{"compound": "barium nickel tin nitride Ba2Ni2Sn2N", "space_group": "C2/m", "system": "119Sn Mössbauer spectrum", "method": "r²SCAN", "δ(Sn) relative to CaSnO3 or SnO2 [mm/s]": 1.98, "Sn quadrupole splitting [mm/s]": -0.64, "Vzz(Sn) [×10²¹ V/m²]": 7.50, "Sn quadrupolar asymmetry parameter ηQ": 0.36}
{"compound": "nickel platinum silicide Ni2PtSi4", "space_group": "R-3m", "method": "r²SCAN", "average net Bader charge per Ni atom [e]": -0.84, "average net Bader charge per Pt atom [e]": -1.02, "average net Bader charge per Si atom [e]": 0.68}
{"compound": "intermetallic Hf4RhIr2", "space_group": "R-3m", "method": "r²SCAN", "imaginary part of the interband dielectric function at 3 eV": 10, "imaginary part of the interband dielectric function at 5 eV": 14}
{"compound": "thorium osmium hydride ThOsH6", "space_group": "R-3m", "method": "HSE06", "theoretical Eg [eV]": 3.21}
{"compound": "intermetallic VCr2", "space_group": "Cmcm", "method": "r²SCAN", "electronic DOS at the Fermi energy [per eV per atom]": 0.68}
{"compound": "Bi8S3", "space_group": "R-3m", "method": "r²SCAN+rVV10", "400–700 nm absorption cross section per volume of a sphere in water in the small-particle limit [μm²/μm³]": 7.8, "700–1350 nm absorption cross section per volume of a sphere in water in the small-particle limit [μm²/μm³]": 3.8}
{"compound": "potassium sodium mercury sulfide KNaHgS2", "space_group": "Cmme", "method": "r²SCAN+rVV10", "formation energy from the elements [eV atom⁻¹]": -0.93}
{"compound": "double perovskite CdSr2TeO6", "method": "r²SCAN", "G [GPa]": 52.8, "E [GPa]": 139, "Poisson ratio": 0.32, "theoretical density [g/cm³]": 6.16, "bulk modulus B [GPa]": 128, "elastic anisotropy index Aᵁ": 0.15}